First-principles data

Q: What does DD-PBE0 on HSE06 geometries give for Al on Si's site next to Au on Si's site in diamond cubic Si (Fd-3m) (charge 0, spin 1, about C3v symmetry, nucleus: Si with 3 Si at 2.34 to 2.37 Å and 1 Al at 2.43 Å, 4.05 Å from the atom with the most spin, mean of 3 alike) (remark: the ground state is unsure; the isotropic part lacks core polarization)?
A: The ²⁹Si isotropic hf coupling (Axx + Ayy + Azz)/3 is -7.61 MHz and the ²⁹Si anisotropic HFCC A_aniso (A∥ = A_iso + 2A_aniso) is -2.53 MHz.